DFT results

* tetragonal Al4 Co3 Cu1 (#123): r²SCAN real dielectric function ε_1(633 nm) -2.1, imaginary relative permittivity (2nk) at 633 nm 14
* monoclinic cobalt borate phosphate (#8): r2SCAN+U magnetic moment per atom 0.00 Bohr magnetons per atom
* orthorhombic Ge3 Mn2 Pd1 Sc3 (#38): r²SCAN zz component of the Mn electric-field-gradient tensor in its principal axis system 1.94 ×10²¹ V/m², manganese electric field gradient (EFG) asymmetry parameter 0.57, absolute value of eQV_zz/h at the manganese nucleus 15.5 MHz, highest nuclear quadrupole resonance frequency of manganese 4.41 MHz, zz component of the Pd electric-field-gradient tensor in its principal axis system 0.17 ×10²¹ V/m², palladium electric field gradient (EFG) asymmetry parameter 0.21
* CsGeVF6 (P1): r2SCAN+U formation enthalpy -2.83 eV/atom